{"formula": "a shorted capacitor of polar (Pca21) Hf0.5Zr0.5O2 (111) between Pt(111) electrodes", "case": "6 cation planes thick, ordered alloy, fcc Pt strained to fit the film, abrupt single-domain model, polarization counted from cubic fluorite, with 1 O added for each outermost cation at its top interface, polarized away from the top interface", "xc": "PBEsol with a finer k-mesh on r²SCAN+rVV10 geometries", "remark": "not checked against measurements; an electrode reconstructed; an energy is sensitive to the k-mesh; an electrode reconstructed in the reference capacitor; includes any change in the interface's reconstruction", "relative formation energy ΔEf (stoichiometric interface as zero, O2 reservoir at 0 K, uncorrected) [eV per O added]": -0.65}
{"formula": "short-circuited W(110)/Pca2_1-ZrO2(001)/W(110) heterostructure", "case": "8 cation planes thick, bcc W strained to fit the film, abrupt single-domain model, polarization counted from cubic fluorite, with 1 O added for each outermost cation at its top interface, polarized toward the top interface", "xc": "PBEsol with a finer k-mesh on r²SCAN+rVV10 geometries", "remark": "not checked against measurements; includes any change in the interface's reconstruction", "relative formation energy ΔEf (stoichiometric interface as zero, O2 reservoir at 0 K, uncorrected) [eV per O added]": -3.85}
{"formula": "a shorted capacitor of polar (Pca21) Hf0.5Zr0.5O2 (001) between O-ended RuO2(100) electrodes", "case": "8 cation planes thick, ordered alloy, rutile RuO2 strained to fit the film, abrupt single-domain model, polarization counted from cubic fluorite, with 1/2 O added for each outermost cation at its top interface, polarized away from the top interface", "xc": "PBEsol on r²SCAN+rVV10 geometries", "remark": "not checked against measurements; the film became distorted at an interface; the reference film became distorted at an interface; includes any change in the interface's reconstruction", "relative formation energy ΔEf (stoichiometric interface as zero, O2 reservoir at 0 K, uncorrected) [eV per O added]": 0.53}
{"formula": "wurtzite AlN(0001) capacitor with short-circuited Pt(111) electrodes", "case": "8 cation planes thick, fcc Pt strained to fit the film, single domain, with 1/3 O added for each outermost cation at its top interface, polarized toward the top interface", "xc": "PBEsol on r²SCAN+rVV10 geometries", "remark": "not checked against measurements; an electrode reconstructed; an interface reacted; an electrode reconstructed in the reference capacitor; includes any change in the interface's reconstruction", "relative formation energy ΔEf (stoichiometric interface as zero, O2 reservoir at 0 K, uncorrected) [eV per O added]": -1.56}